[HISS] SrCaAuAg, (110) film, about 8 Å thick, with Zn for the outermost Ag: N(E) within ~0.2 eV of E_F = 0.699 states/eV per atom
[r2SCAN+rVV10] Co1 Sn4 (1 0 1) in P4/nbm, No. 125, 8.3 Å film: work function φ = 4.47 eV
[r²SCAN] HfNb2B4 in Immm, neutral B vacancy (3-fold site), 35-atom cell: N(E) within ~0.4 eV of E_F = 0.216 states/eV per atom
[rev-vdW-DF2] Ru1 Sb1 in Pnma, No. 62 (remark: doubtful: it includes the strain energy of another functional's geometry): enthalpy of formation = -0.06 eV per atom
[HSE06] Bi2 Ca6 Pd1, film, in (10-10) orientation,, about 7 Å thick (on the ordered crystal's own axes), with Y for the outermost Ca: work function φ = 3.23 eV
[PBEsol] Ag1 Hf6 Sb2, film, in (10-10) orientation,, about 13 Å thick (on the ordered crystal's own axes), with Ti for the outermost Hf (remark: doubtful): N(E) within ~0.2 eV of E_F = 0.885 states/eV per atom, maximum site-projected spin moment = 1.044 μB
[LDA] orthorhombic beryllium silicon nitride, rhenium dopant on a silicon site (ReSi), 1 in 8: net μ_spin per cell = 1 μB, maximum site-projected spin moment = 0.694 μB
[AM05] Ca1 S4 Sr3 (1 1 0) in P4/mmm, No. 123, 14.7 Å film (remark: doubtful: it includes the strain energy of another functional's geometry): γ_surf = 0.44 J m-2
[r²SCAN] Au3 Nb2 in I4/mmm, No. 139: V/N = 17.4 Å³/atom
[BLYP] Sc4CSe3 in Cmmm: V/N = 19.5 Å³/atom
[PET-OMat-S (machine-learned potential)] Rb3K3Pd3SiC5 in P31m, middle pair: energy change ΔE on forming the pair from isolated defects = 0.933 eV
[PBEsol] Ag4 Ba1 Sb2 in P4_2/mnm, No. 136: C33 = 114.0 GPa, C44 = 27.18 GPa, ν_H = 0.364
[PBEsol] In1 La1 Sr2 Te4 in P2/m, No. 10, iodine dopant on a tellurium site (ITe) (next to 2 In, 1 La and 3 Sr), 1 in 16 (remark: doubtful): net μ_spin per cell = 0.316 μB, maximum site-projected spin moment = 0.026 μB
[HSE06] Ca1 H1 Sb1 Zn1 in P3m1, No. 156, neutral antimony vacancy defect (VSb), 36-atom cell, from the pure elements (remark: doubtful: it includes the strain energy of another functional's geometry): formation energy E_f = 2.50 eV
[rev-vdW-DF2] Hf2 Pd1 Si2 (1 0 0) in C2/m, No. 12, 13.4 Å film: work function φ = 4.24 eV
[LDA (VWN)] Hf4GaGeC2 in P-6m2: N(E) within ~0.4 eV of E_F = 0.322 states/eV per atom